{"compound": "Y₃Mg₃IrPt₂", "space_group": "P-62m", "method": "r2SCAN", "energy of formation [eV/atom]": -0.91}